Simulation summary

Crystal	Space group	System	Functional	Remark	Result	observed
Y₅Pd₄In(101) surface	P4/mmm, #123	film thickness 13.7 Å	PBEsol	-	mean distance to the nearest neighbour 2.897 Å; distance between the film's outermost nuclei 12.80 Å; shortest distance between two atoms 2.727 Å	-
Ca₂Pd₂Au₃(110) surface	C2/m, #12	film thickness 12.0 Å	r2SCAN+SOC	-	density of states within about 0.2 eV of the Fermi level 0.320 states/eV per atom	-
MgBe₂N₂	P3̄m1, #164	-	PBEsol+D3(BJ)	-	computed widest gap near the Fermi level 4.022 eV; computed gap between filled and empty levels 4.022 eV	-
LaIrAl₂(001) surface	Cmcm, #63	film thickness 3.7 Å	PBEsol	-	surface energy 1.6 J/m²	-
Ca₄Bi₂Sb	I4̄2d, #122	neutral Bi vacancy, 28-atom cell, μi = μi(pure element)	WC	doubtful: it includes the strain energy of another functional's geometry	formation energy 1.0 eV	-
YMoN₃(110) surface	P2₁/m, #11	film thickness 6.0 Å	LDA	-	computed smallest direct gap 1.579 eV	-
Fe₃Al₂Si₃	P1̄, #2	Mo atom occupying an Al lattice site (13-fold site), 1 out of 8	r2SCAN	doubtful	net spin moment of the cell 1 μB; largest spin moment on one atom 0.975 μB	-
SrCa₅Se₆	C2/m, #12	As atom occupying a Se lattice site (site 1 of 2), 1 out of 18	HLE17	-	net spin moment of the cell 1 μB	-
CoI3	R-3	sheet, 2 layers	HSE06	-	computed band gap 1.8 eV	-
Ti₃RuPd₄(110) surface	P4/mmm, #123	film thickness 11.2 Å	r2SCAN+D3(BJ)	-	density of states within about 0.2 eV of the Fermi level 0.668 states/eV per atom	-
In2AlBP4	Amm2	-	B3LYP	-	computed widest gap near the Fermi level 1.409 eV; computed gap between filled and empty levels 1.409 eV	-
Tl5Cl3Br2	C2/m	-	PET-OMat-S (machine-learned potential)	-	bulk modulus 14 GPa	-
V3Ni4Si4	Immm	neutral Ni vacancy, 33-atom cell, from the pure elements	r2SCAN	doubtful: it includes the strain energy of another functional's geometry	formation energy 1.4 eV	-
Mo3B2	P4/mbm	-	r2SCAN	-	lattice constant a 6.013 Å; lattice constant c 3.142 Å	a = 6, c = 3.1 Å (tetragonal)
Ba₃MoO₆(010) surface	C2/m, #12	film thickness 12.1 Å	HSE06	doubtful: the cells may differ in a second way, such as a distortion that only some of them made, so their differences needn't come from the stated change	surface energy 0.5 J/m²	-
Sr₂MgAg₄Ga₃	P4̄m2, #115	neutral Ga vacancy (4-fold site), 30-atom cell, μi = μi(pure element)	r2SCAN-L	doubtful: it includes the strain energy of another functional's geometry	formation energy 1.2 eV	-
YPd₈Ga₄	C2/m, #12	Hg atom occupying a Ga lattice site, 1 out of 8	PBEsol	doubtful: it relaxed to a cell whose proportions differ from the given one's by over 8%	substitution energy 1.4 eV	-
Ge₈S₃Se₃Te₂	Cm, #8	sheet, number of layers: 1	LDA	doubtful: it includes the strain energy of another functional's geometry	formation energy -0.1 eV per atom	-
RbCuH₂	Fd3̄m, #227	-	PBEsol	-	formation energy -0.1 eV per atom	-
PrNiO2	P4/mmm	-	r2SCAN	-	density of states within about 0.4 eV of the Fermi level 0.624 states/eV per atom; spin polarisation near the Fermi level 91.31 %; largest spin moment on one atom 1.911 μB	-
YAgSe₂	P4̄2₁m, #113	-	HSE06	doubtful: it includes the strain energy of another functional's geometry	formation energy -1.5 eV per atom	-
Mo₂Zn(101̄0) surface	P3̄m1, #164	film thickness 11.5 Å	LDA	-	work function 4.3 eV	-
MoAs	P-6m2	(11-20) surface, 10.0 Å film	rMS-RPBEl	-	work function 4.4 eV	-
CdVO₃(100) surface	Pnma, #62	film thickness 14.3 Å	PET-OMat-S (machine-learned potential)	-	surface energy 0.6 J/m²	-
Sc₄Co₃Ga	P4/mmm, #123	-	r2SCAN	-	density of states within about 0.4 eV of the Fermi level 0.435 states/eV per atom; spin polarisation near the Fermi level 9.58 %; largest spin moment on one atom 1.282 μB	-
BeZn₄S₃Te₂	R3m, #160	Ag atom occupying a Zn lattice site (site 3 of 4), 25% Ag doping	r2SCAN	-	lattice constant a 3.848 Å; lattice constant c 51.47 Å; mean distance from the doped site to its 4 nearest neighbours 2.698 Å; change in volume per atom -0.116 %	-
TaZn	P4/nmm, #129	-	mBEEF	-	density of states within about 0.4 eV of the Fermi level 0.766 states/eV per atom	-
Sc₅As₄S(100) surface	I4/m, #87	film thickness 8.5 Å	PET-OMat-S (machine-learned potential)	-	surface energy 0.9 J/m²	-
Ba3Ga2Ge2	Immm	Zn substituting for Ga, 1 in 10	MACE-MPA-0 (machine-learned potential)	-	substitution energy 0.3 eV	-
lithium niobate-type magnesium metatitanate(112̄0) surface	-	film thickness 7.6 Å	LDA+U	-	surface energy 1.8 J/m²	-
AgPbSeF	P4/nmm	(100) surface, 8.2 Å film	LDA	doubtful: it includes the strain energy of another functional's geometry	surface energy 0.5 J/m²	-
WSTe	P-6m2	neutral H interstitial, 24-atom cell	r2SCAN	doubtful: the moment doesn't fit the electron count, so bands are partly filled on this k-mesh	computed widest gap near the Fermi level 0.327 eV; computed gap between filled and empty levels 0.000 eV	-